{"formula": "Zn2PdMo", "sg": "No. 123", "xc": "DFT (PBEsol)", "Debye characteristic temperature from elastic data [K]": 345.8}
{"formula": "Au3TaS3Te", "sg": "R3m", "xc": "DFT (PBEsol)", "Debye characteristic temperature from elastic data [K]": 177.9}
{"formula": "Bi2TeS3", "sg": "P1", "xc": "DFT (PBEsol)", "Debye characteristic temperature from elastic data [K]": 123.4}
{"formula": "2H delafossite copper gallium oxide", "xc": "PET-OMAD-S (machine-learned potential)", "Debye characteristic temperature from elastic data [K]": 447.8}
{"formula": "Ga3CuP2S2", "sg": "No. 115", "xc": "DFT (PBEsol)", "Debye characteristic temperature from elastic data [K]": 395.3}
{"formula": "CsRbH4N2", "sg": "Pm", "xc": "DFT (PBEsol)", "Debye characteristic temperature from elastic data [K]": 197.9}
{"formula": "ZrCdGa2", "sg": "P4/mmm", "xc": "DFT (PBEsol)", "Debye characteristic temperature from elastic data [K]": 336.1}
{"formula": "SbAlF6", "sg": "R-3", "xc": "vdW-DF2", "Debye characteristic temperature from elastic data [K]": 370.9}
{"formula": "Zn2CdMgO4", "sg": "No. 25", "xc": "rVV10", "Debye characteristic temperature from elastic data [K]": 360.9}
{"formula": "La2AuGe", "sg": "Fm-3m", "xc": "DFT (PBEsol)", "Debye characteristic temperature from elastic data [K]": 140.8}
{"formula": "InKH2", "sg": "No. 63", "xc": "PBEsol0", "Debye characteristic temperature from elastic data [K]": 220.7}
{"formula": "Ga5As4P", "sg": "Imm2", "xc": "PET-OMat-S (machine-learned potential)", "Debye characteristic temperature from elastic data [K]": 331.7}
{"formula": "NiZnNbMg", "sg": "No. 216", "xc": "DFT (PBEsol)", "Debye characteristic temperature from elastic data [K]": 386.0}
{"formula": "Zn3HgS3Se", "sg": "No. 160", "xc": "DFT (PBEsol)", "Debye characteristic temperature from elastic data [K]": 262.7}
{"formula": "TiCr5Se6", "sg": "P-31m", "xc": "MACE-MPA-0 (machine-learned potential)", "Debye characteristic temperature from elastic data [K]": 244.6}
{"formula": "RuTiO3", "sg": "No. 148", "xc": "HSE06 hybrid DFT", "Debye characteristic temperature from elastic data [K]": 569.8}
{"formula": "In3P2As", "sg": "No. 8", "xc": "PET-MAD-S 1.6+D3(BJ) (machine-learned potential)", "Debye characteristic temperature from elastic data [K]": 260.3}
{"formula": "CdZn4O5", "sg": "C2/m", "xc": "DFT (PBEsol)", "Debye characteristic temperature from elastic data [K]": 436.7}
{"formula": "SnPb3STe3", "sg": "Pmm2", "xc": "r2SCAN meta-GGA", "Debye characteristic temperature from elastic data [K]": 155.1}
{"formula": "ZnRhZrMg", "sg": "No. 216", "xc": "DFT (PBEsol)", "Debye characteristic temperature from elastic data [K]": 321.2}
{"formula": "BeCsAs", "sg": "No. 187", "xc": "PET-MAD-S 1.6 (machine-learned potential)", "Debye characteristic temperature from elastic data [K]": 280.2}
{"formula": "FrLuO2", "sg": "P63/mmc", "xc": "DFT (PBEsol)", "Debye characteristic temperature from elastic data [K]": 273.9}
{"formula": "CuPdPtHf", "sg": "No. 119", "xc": "DFT (PBEsol)", "Debye characteristic temperature from elastic data [K]": 310.4}
{"formula": "AlAgZr", "sg": "No. 107", "xc": "DFT (PBEsol)", "Debye characteristic temperature from elastic data [K]": 356.8}